B3LYP-D4/C-PCM predicts that the intermediate in the aqueous oxidation of the Si-Ge bond of SiH(GeH3)2-GeH3 (a cluster model of SiGe) by HO2⁻ (3 further explicit waters, etchant at 1 mol/L, multistep oxidation; at this point: adduct) has a Si-Ge distance (bond to the leaving group) of 2.408 Å, a Si-O distance (new bond) of 1.859 Å and an angle between the new bond and the bond to the leaving group of 87 degrees.
r2SCAN+rVV10 predicts that a free-standing (110) slab of tetragonal (P42/nmc) Hf0.5Zr0.5O2 with 6 cation layers (indexed on a 3.6 × 3.6 × 5.2 Å cell, Hf and Zr in alternate planes, at +3% biaxial strain, bare, held to its symmetry) (remark: not checked against measurements) has an energy of the equally strained crystal that it was cut from relative to the bulk monoclinic (P21/c) phase without strain of 169.0 meV per cation.
r2SCAN+rVV10 predicts that monoclinic Hf0.5Zr0.5O2 of space group P21/c doped with Y at a 3.12% cation-site fraction and H at a 1.56% anion-site fraction (zero stress, one Zr16Hf15YO63H special quasirandom structure (SQS)) has an effective coordination number of Y of 6.9, a mean bond length of Y of 2.241 Å, an effective coordination number of Hf of 6.7, a mean bond length of Hf of 2.127 Å, an effective coordination number of Zr of 6.7 and a mean bond length of Zr of 2.140 Å.
HSE06-D3(BJ)//r2SCAN+rVV10 gives the reaction InCl3(g) → InCl2* + Cl* (dissociative adsorption) at two bonded surface atoms (bare Si and bare Si) on Si(110) surface with all other surface sites capped by H (1.25 nm² surface cell) (remark: not checked against measurements) a reaction energy (from the separated reactants to the product) of -3.27 eV.
r2SCAN gives Al_i in cubic scandium oxide a Bader charge of the Al atom (defect charge +3) of 2.54 e, a Bader charge of the Al atom (defect charge +1) of 1.51 e and a Bader charge of the Al atom (defect charge 0) of 1.50 e.
r2SCAN gives an O atom (bonded to 1 In, 1 Ga and 1 Zn; 3.76 Å from the defect) at interstitial H (charge -1; as a hydroxyl; nearest metals Zn at 2.3 Å, Zn at 2.4 Å, In at 2.5 Å, Zn at 2.8 Å and Zn at 3.1 Å) in amorphous In-Ga-Zn-O (In:Ga:Zn = 1:1:2) (remark: not checked against measurements; a learned potential made the glass; metals trap two of the electrons, and in HSE06 such forms are almost never as stable as charge +1; without the cell's charged background, about 0.2 eV higher per unit of positive charge; with the core hole its sign may differ) an initial-state O 1s binding-energy shift (relative to its element's mean in the defect-free film) of -0.62 eV and an initial-state O 1s binding-energy shift (relative to the same atom without the defect) of -0.32 eV.
RPBE on rescaled r2SCAN geometries predicts that a substrate-free layer, 0.56 nm thick, parallel to the (10-10) plane of palladium silicide in P-62m (7-atomic-layer slab, Pd-terminated on both sides, unrelaxed spacing of 0.34 Å to the subsurface Si layer) (remark: this method missed its lab check on elements' work functions) has a work function of 4.54 eV.
PBE0-D3(BJ)//ωB97X-D3(BJ) predicts that the gas-phase ion-pair formation e⁻ + SiMe2(SiH3) → SiMe2⁺ + SiH3⁻ + e⁻ (remark: not checked against measurements) has a thermochemical threshold energy at 0 K of 8.71 eV.
B2GP-PLYP-D3(BJ)//ωB97X-D3(BJ) predicts that the CF3⁻ + Zn DEA channel of gaseous Zn(CF3) (remark: not checked against measurements) has a thermochemical threshold energy at 0 K of -1.00 eV.
r2SCAN gives C at the Ru/TiN coincidence phase boundary, (0001) plane of Ru against the N-terminated (111) plane of TiN (site of lowest segregation energy, one solute atom per 1.01 nm², near-coincidence match of 16:13 surface cells, in-plane rotation 13.9°, misfit accommodated by straining TiN 0.3% and 0.3%) (remark: an idealized interface, with no sites tried inside the TiN) a shortest C-Ru distance from the solute of 1.95 Å, a Bader charge of the C solute of -0.85 e and a Voronoi volume of the C solute of 8.3 Å³.
r2SCAN+rVV10 gives MoO2Br2 adsorbed on a-Ta2O5 (4.7 OH/nm²) (1.27 nm² supercell) (remark: not checked against measurements; includes a surface proton's move; one patch of a glass that a learned potential made; the slab has a lower form) a molecular adsorption energy (negative if bound) of -1.57 eV.
r2SCAN+rVV10 predicts that SiH3(NMe2) adsorbed on bare Ta(110) (coverage 0.81 per nm², intact) (remark: at best metastable, as a reacted form is lower in r2SCAN+rVV10) has a deformation energy of the surface of 0.31 eV, a deformation energy of the adsorbate of 2.27 eV, an interaction energy of the deformed adsorbate and surface of -5.78 eV and a nonlocal dispersion term of the adsorption energy of -0.51 eV.
r2SCAN gives a Zn atom (with a share of the trapped electrons; neighbours O at 1.87, 2.00 and 2.49 Å; nearest metal Zn at 2.48 Å; 1.58 Å from the defect) at an O vacancy holding one H (charge -1; as H on metal; the missing O was bonded to 1 In, 1 Ga and 2 Zn; nearest metals Zn at 1.6 Å, In at 1.6 Å, Zn at 2.1 Å, Zn at 2.4 Å and Ga at 2.9 Å) in amorphous In-Ga-Zn-O (In:Ga:Zn = 1:1:4) (remark: not checked against measurements; a learned potential made the glass; it may ionize in a larger cell; metals trap two of the electrons, and in HSE06 such forms are almost never as stable as charge +1; without the cell's charged background, about 0.2 eV higher per unit of positive charge; with the core hole its sign may differ) an initial-state Zn 1s binding-energy shift (relative to its element's mean in the defect-free film) of 0.96 eV and an initial-state Zn 1s binding-energy shift (relative to the same atom without the defect) of 0.62 eV.
harmonic transition-state theory on rev-vdW-DF2 predicts that the loss of one H atom from adsorbed AlHI2 to the Al/Sc-terminated Al3Sc(111) surface, leaving AlI2* and H* (remark: this method missed its lab check on barriers) has a log10 of the forward rate constant in s⁻¹ (200 °C) of 10.1, a log10 of the forward rate constant in s⁻¹ (300 °C) of 10.6, a log10 of the forward rate constant in s⁻¹ (400 °C) of 11.0, a log10 of the backward rate constant in s⁻¹ (300 °C, per site at unit coverages) of 9.5 and a log10 of the reaction probability per collision from the gas (300 °C) of 0.0.
HSE06 predicts that near-interfacial V_O defect containing 2 added H atoms, a-HfO2 on a-InGaZn4O7 (d_int = 0.9 Å (in a-InGaZn4O7, from interface #2)) (remark: one site in one model; the passivant doesn't stay bonded at the defect; the defect moves or rebonds away from this site; its depth differs with its charge) has a net spin moment (charge state +3) of 1 μB and a largest Hirshfeld spin of one atom, on In (charge state +3) of 0.31 μB.
r2SCAN ΔSCF on r2SCAN+rVV10 geometries gives an F atom (bonded to Si, and to Mo of the surface; one of 3 alike) of intact adsorbed SiF4 on clean Mo(110) surface (coverage 0.89 × 10¹⁴ cm⁻²) (remark: its lab check passed, but had no case like this; at best metastable, as a reacted form is lower) a core-level F 1s binding energy (from the Fermi level, calibrated to one measured line) of 685.20 eV.
rev-vdW-DF2 with HSE06 band edges predicts that Mo_C in 4H-silicon carbide (2b site, 4 Si neighbours, mean distance 1.88 Å, μi = μi(elemental phase)) (remark: not converged with the cell's size; not checked against measurements) has a formation energy with Fermi level in mid gap of 7.87 eV and a most stable charge with Fermi level in mid gap of 1 e.
r2SCAN gives the 180° DW on (010) in o-Zr0.75Hf0.25O2 (Pca21) (with the tetragonal pattern kept and the polar layers in register, cations ordered with one Hf in each 12-atom cell) (remark: not checked against measurements) a wall energy of 319.2 mJ/m², a barrier for the whole wall to move one step (with oxygen staying in its cation tetrahedron) of 30.8 mJ/m² and a change in polarization across the wall (with oxygen staying in its cation tetrahedron) of 103.6 μC/cm².
r2SCAN gives Sb_Ti in macedonite (lead titanate) a distance from the Sb atom to its nearest neighbour, O (charge +1) of 1.91 Å, a displacement of the Sb atom from the lattice site (charge +1) of 0.24 Å, a distance from the Sb atom to its nearest neighbour, O (charge -1) of 2.06 Å and a displacement of the Sb atom from the lattice site (charge -1) of 0.11 Å.
ωB97M-V//ωB97X-D3(BJ) predicts that the gas-phase ion-pair formation e⁻ + CF3SH → CF3⁺ + SH⁻ + e⁻ (parent molecule: trifluoromethanethiol) (remark: not checked against measurements) has a thermochemical threshold energy at 0 K of 10.00 eV.
r2SCAN+rVV10 gives the reaction Al-O + CH3OH → Al-OCH3 + H-O of one molecule with one Al-O bond in amorphous Al2O3 (at one 1.81 Å bond picked as typical, with the attacked Al bonded to 4 O, and the leaving O to 4 Al at angles of 105°, 106° and 109° to the bond) (remark: barely checked against measurements; a learned potential made the glass; other bonds change too; probably about 0.2 eV too low, to judge by coupled cluster on molecules; the search is unsure in glasses with a metal; includes a lasting rearrangement of the glass; a higher saddle may lie on the way) a transition-state energy (relative to the free gas and the empty glass) of 5.05 eV.
scalar-relativistic LDA predicts that an isolated In⁰–Pt⁰ atom pair (spin-polarized (unrestricted), lowest state found) (remark: unlike r2SCAN's) has a net number of unpaired spins (0.5 Å apart) of 3.
HSE06 on r2SCAN geometries predicts that a Zn atom (bonded to 3 O; to 4 O without the defect; 2.43 Å from the defect) at an O vacancy holding one H (charge +1; as H on metal; the missing O was bonded to 1 Ga and 3 Zn; nearest metals Ga at 1.8 Å, Zn at 1.9 Å, Zn at 2.4 Å, Zn at 3.0 Å and Zn at 3.2 Å) in gallium zinc oxide (amorphous, 1 Ga per 2 Zn) (remark: such values missed their lab check; a learned potential made the glass) has a quadrupole coupling C_Q of ⁶⁷Zn of 52.8 MHz.
B2GP-PLYP-D3(BJ)//ωB97X-D3(BJ) gives gas-phase negative ion formation via e⁻ + PCl5 → PCl4⁻ + Cl (remark: not checked against measurements) a thermochemical threshold energy at 0 K of -1.38 eV.
RPBE//rev-vdW-DF2 predicts that the CH3C(ads) layer on TiSi2(131) (C54 phase, Si/Ti-term., a < b < c) (surface cell area 1.11 nm²) (remark: not checked against measurements) has a mean formation energy per adsorbate (8.1 per nm², against CH4(g) and H2(g)) of 2.47 eV, a mean formation energy per adsorbate (9.0 per nm², against CH4(g) and H2(g)) of 2.72 eV and a mean formation energy per adsorbate (10.0 per nm², against CH4(g) and H2(g)) of 2.96 eV.
r2SCAN+rVV10 gives Hf0.5Zr0.5O2 in the tetragonal P42/nmc structure with Be replacing 3.12% of the cations, charge-balanced by vacancies on 1.56% of the O sites (epitaxially strained to the (001) plane of the polar phase at +2% biaxial strain, in its own lowest-energy orientation, single Zr16Hf15BeO63 SQS) (remark: the tetragonal cell is distorted, and is tetragonal only on average) a mean Bader charge of Be of 1.76 e, a mean Bader charge of Hf of 2.73 e, a mean Bader charge of Zr of 2.69 e and a mean Bader charge of O of -1.36 e.
r2SCAN+rVV10//rev-vdW-DF2 gives the reaction Ni(tmeda)Cl2* + Al(N(CH3)2)2* → Ni(tmeda)Cl* + Al(N(CH3)2)2Cl* on Al/Ni-terminated NiAl(110) (tmeda: tetramethylethylenediamine) (remark: the same calculation in rev-vdW-DF2 missed its lab check; no saddle was found on the path) an energy of the proposed path's top above the separately adsorbed reactants of 0.35 eV.
rev-vdW-DF2 gives the boron atom adsorbed on the (0001) surface of ruthenium (boron in the energetically favored site, area density 1.7 nm⁻²) a largest displacement of a host atom of 0.09 Å and a strain energy of the host lattice of 0.16 eV.
scalar-relativistic r2SCAN gives an isolated pair of neutral H and N atoms (lowest electronic state found, relative to the separate atoms) (remark: not checked against measurements) an interaction energy (0.25 Å apart) of 140.1 eV, an interaction energy (0.3 Å apart) of 94.63 eV, an interaction energy (0.35 Å apart) of 64.51 eV, an interaction energy (0.4 Å apart) of 43.97 eV, an interaction energy (0.45 Å apart) of 29.70 eV and an interaction energy (0.5 Å apart) of 19.66 eV.
r2SCAN+rVV10 gives one Li atom on free-standing nanoporous graphene with a pore made by removing one carbon hexagon, its 6 rim atoms replaced by N (at its adsorption site) (remark: this method missed its lab check) a distance from the sheet's mid-plane of 0.00 Å.
r2SCAN+rVV10 gives tetragonal (P42/nmc) Hf0.5Zr0.5O2 with uncompensated vacancies on 3.12% of the O sites (clamped to the polar phase's (111) plane at 0% biaxial strain, in its own lowest orientation, one quasi-random Hf16Zr16O62 cell) an effective coordination number of Hf of 6.5, a mean bond length of Hf of 2.135 Å, an effective coordination number of Zr of 6.4, a mean bond length of Zr of 2.157 Å, an effective coordination number of O of 3.3 and a mean bond length of O of 2.145 Å.
B2GP-PLYP-D3(BJ)//ωB97X-D3(BJ) predicts that the reaction MnH(CO)5(g) → Mn(CO)5(g) + H(g) (remark: not checked against measurements) has a bond dissociation energy at 0 K of 2.54 eV.